ωB97M-V//ωB97X-D3(BJ) predicts that gaseous Si(allyl)F3 (name: (allyl)trifluorosilane) has a change in the cation's energy on relaxing from the neutral's geometry of -0.52 eV. ωB97M-V//ωB97X-D3(BJ) gives gaseous PClBr2 (name: dibromochlorophosphine) a change in the cation's energy on relaxing from the neutral's geometry of -0.55 eV and a change in the anion's energy on relaxing from the neutral's geometry of -1.46 eV. ωB97M-V//ωB97X-D3(BJ) gives gaseous CrBr3 (name: chromium tribromide) (remark: a ground state's spin is unsure; spin-contaminated) a change in the cation's energy on relaxing from the neutral's geometry of -0.16 eV. ωB97M-V//ωB97X-D3(BJ) predicts that gaseous Ga(EtCp)Me2 (name: (ethylcyclopentadienyl)dimethylgallium) has a change in the cation's energy on relaxing from the neutral's geometry (the cation is rearranged) of -0.63 eV. ωB97M-V//ωB97X-D3(BJ) gives gaseous V(OiPr)3 (name: triisopropoxovanadium) a change in the cation's energy on relaxing from the neutral's geometry of -0.89 eV and a change in the anion's energy on relaxing from the neutral's geometry of -0.75 eV. ωB97M-V//ωB97X-D3(BJ) predicts that gaseous WF5(NHtBu) (name: (tert-butylamido)pentafluorotungsten) (remark: the ion is at best metastable) has a change in the cation's energy on relaxing from the neutral's geometry of -1.00 eV. ωB97M-V//ωB97X-D3(BJ) predicts that gaseous Ta(OH) (name: hydroxotantalum) (remark: a ground state's spin is unsure) has a change in the cation's energy on relaxing from the neutral's geometry of -0.07 eV. ωB97M-V//ωB97X-D3(BJ) gives gaseous TaBr5 (name: tantalum pentabromide) a change in the cation's energy on relaxing from the neutral's geometry (the cation is rearranged) of -0.97 eV and a change in the anion's energy on relaxing from the neutral's geometry of -0.23 eV. ωB97M-V//ωB97X-D3(BJ) predicts that gaseous Zr(OtBu)3 (name: tris(tert-butoxo)zirconium) has a change in the cation's energy on relaxing from the neutral's geometry of -0.30 eV and a change in the anion's energy on relaxing from the neutral's geometry of -0.04 eV. ωB97M-V//ωB97X-D3(BJ) gives gaseous Ru(CO)2(PH3) (name: dicarbonyl(phosphine)ruthenium) a change in the cation's energy on relaxing from the neutral's geometry of -0.26 eV and a change in the anion's energy on relaxing from the neutral's geometry of -0.23 eV. ωB97M-V//ωB97X-D3(BJ) predicts that gaseous InMe(tBu) (name: (tert-butyl)(methyl)indium) has a change in the cation's energy on relaxing from the neutral's geometry of -0.97 eV and a change in the anion's energy on relaxing from the neutral's geometry of -0.31 eV. ωB97M-V//ωB97X-D3(BJ) gives gaseous SnFCl (name: chlorofluorotin) a change in the cation's energy on relaxing from the neutral's geometry of -0.21 eV and a change in the anion's energy on relaxing from the neutral's geometry of -0.19 eV. ωB97M-V//ωB97X-D3(BJ) gives gaseous BH3(OH2) (name: aquatrihydridoboron) a change in the cation's energy on relaxing from the neutral's geometry of -1.59 eV. ωB97M-V//ωB97X-D3(BJ) gives gaseous MoMe(CO)2 (name: dicarbonyl(methyl)molybdenum) a change in the cation's energy on relaxing from the neutral's geometry of -0.40 eV. ωB97M-V//ωB97X-D3(BJ) gives gaseous In(NHMe)3 (name: tris(methylamido)indium) a change in the cation's energy on relaxing from the neutral's geometry of -0.59 eV. ωB97M-V//ωB97X-D3(BJ) predicts that gaseous Ge(OEt)2 (name: diethoxogermanium) has a change in the cation's energy on relaxing from the neutral's geometry (the cation is rearranged) of -0.91 eV. ωB97M-V//ωB97X-D3(BJ) gives gaseous CH2=CMeCOOMe (name: methyl methacrylate) a change in the cation's energy on relaxing from the neutral's geometry of -0.45 eV. ωB97M-V//ωB97X-D3(BJ) predicts that gaseous GaMeCl (name: chloro(methyl)gallium) has a change in the cation's energy on relaxing from the neutral's geometry of -1.18 eV and a change in the anion's energy on relaxing from the neutral's geometry of -0.48 eV. ωB97M-V//ωB97X-D3(BJ) predicts that gaseous ZrCl2(NMe2)2 (name: dichlorobis(dimethylamido)zirconium) has a change in the cation's energy on relaxing from the neutral's geometry of -0.67 eV. ωB97M-V//ωB97X-D3(BJ) gives gaseous SrO (name: strontium monoxide) a change in the cation's energy on relaxing from the neutral's geometry of -0.08 eV and a change in the anion's energy on relaxing from the neutral's geometry of -0.03 eV. ωB97M-V//ωB97X-D3(BJ) gives gaseous Rh(EtCp)2 (name: bis(ethylcyclopentadienyl)rhodium) a change in the cation's energy on relaxing from the neutral's geometry of -0.36 eV. ωB97M-V//ωB97X-D3(BJ) gives gaseous InHMe (name: hydrido(methyl)indium) a change in the cation's energy on relaxing from the neutral's geometry of -1.04 eV and a change in the anion's energy on relaxing from the neutral's geometry of -0.40 eV. ωB97M-V//ωB97X-D3(BJ) gives gaseous CH3I (name: iodomethane) a change in the cation's energy on relaxing from the neutral's geometry of -0.02 eV. ωB97M-V//ωB97X-D3(BJ) gives gaseous HfCl3(Me-amd) (name: trichloro(N,N'-dimethylacetamidinato)hafnium) a change in the cation's energy on relaxing from the neutral's geometry of -0.36 eV and a change in the anion's energy on relaxing from the neutral's geometry of -0.39 eV. ωB97M-V//ωB97X-D3(BJ) predicts that gaseous HfMeCl (name: chloro(methyl)hafnium) has a change in the cation's energy on relaxing from the neutral's geometry of -0.34 eV and a change in the anion's energy on relaxing from the neutral's geometry of -0.12 eV. ωB97M-V//ωB97X-D3(BJ) predicts that gaseous MoBr2(CO) (name: dibromo(carbonyl)molybdenum) has a change in the cation's energy on relaxing from the neutral's geometry of -0.50 eV and a change in the anion's energy on relaxing from the neutral's geometry of -0.27 eV. ωB97M-V//ωB97X-D3(BJ) predicts that gaseous SnF(OH) (name: fluoro(hydroxo)tin) has a change in the cation's energy on relaxing from the neutral's geometry of -0.40 eV and a change in the anion's energy on relaxing from the neutral's geometry of -0.16 eV. ωB97M-V//ωB97X-D3(BJ) gives gaseous InMe2(hfac) (name: (hexafluoroacetylacetonato)dimethylindium) a change in the cation's energy on relaxing from the neutral's geometry of -0.56 eV and a change in the anion's energy on relaxing from the neutral's geometry of -0.56 eV. ωB97M-V//ωB97X-D3(BJ) gives gaseous AlMe(NCO) (name: (isocyanato)(methyl)aluminium) a change in the cation's energy on relaxing from the neutral's geometry of -0.96 eV and a change in the anion's energy on relaxing from the neutral's geometry of -0.37 eV. ωB97M-V//ωB97X-D3(BJ) gives gaseous LaH(NHMe)2 (name: hydridobis(methylamido)lanthanum) a change in the cation's energy on relaxing from the neutral's geometry (the cation is rearranged) of -2.31 eV and a change in the anion's energy on relaxing from the neutral's geometry of -0.10 eV. ωB97M-V//ωB97X-D3(BJ) gives gaseous InCl3(AsH3) (name: (arsine)trichloroindium) (remark: DFT may falsely share the charge between the ion's pieces) a change in the cation's energy on relaxing from the neutral's geometry (the cation is in loosely held pieces) of -1.41 eV. ωB97M-V//ωB97X-D3(BJ) gives gaseous ZnEt(OSiH3) (name: ethyl(siloxo)zinc) a change in the cation's energy on relaxing from the neutral's geometry of -0.62 eV.